Computed values

Compound, Symmetry, Case, Method, Remark, Result
Co2 Ni3(110) slab, I4/mmm, 6.9 Å film, DFT-PBEsol, -, electron work function 4.90 eV
In5 P4 Sb1(010) slab, Cm, 4.2 Å film, DFT-r2SCAN, -, E_vac − E_VBM 5.45 eV
PdFeOTe, P4/nmm, "(101) surface, 3.5 Å film", PBEsol+SOC, "doubtful: the cells may differ in a second way, such as a distortion that only some of them made, so their differences needn't come from the stated change", magnetization M 0.86 μB/atom
Ca1 Cd2 Cu9(100) slab, P4/mbm, 12.4 Å film, DFT-r2SCAN, -, calculated bandgap 0.00 eV
Co2 Ni1, -, "film with its surfaces parallel to the (001) planes, about 10 Å thick ({100} on the underlying cubic axes), with Rh for the outermost Co", DFT-HSE06, -, highest spin magnetic moment among all atomic sites 2.180 μ_B
SrAg8Ga4, C2/m, "neutral Ga vacancy, 26-atom cell", HSE12s, -, electronic DOS in a window of about ±0.4 eV centered on the Fermi energy 0.287 states/eV per atom
Br1 Co1 Te1, Pmmn, -, DFT-r2SCAN, -, magnetization M 0.04 μB/atom
Y4CuZn2Ga, R-3m, "(11-20) surface, 9.9 Å film", DFT-PBEsol, -, surface energy per unit area 1.17 J/m2
Ge3 O8 Sn1, P2/m, "N replacing O (N_O) (site 3 of 4), 1 in 32", DFT-PBEsol, -, substitution energy 4.25 eV
GeO2 (germanium oxide), I4/m, "vanadium replacing Ge, 25% V", DFT-HSE06, -, calculated ε(lowest unoccupied) − ε(highest occupied) 1.770 eV; total spin moment per cell 1 μ_B; highest spin magnetic moment among all atomic sites 0.852 μ_B
Ta9Zn2Pd25, C2, far pair, DFT-HSE06, doubtful: it includes the strain energy of another functional's geometry, pair interaction energy (negative = attractive) 0.465 eV
SiC (carborundum), P3m1, "Te replacing Si (Te_Si) (site 4 of 5), 1 in 20", DFT-PBEsol, -, substitution energy 6.77 eV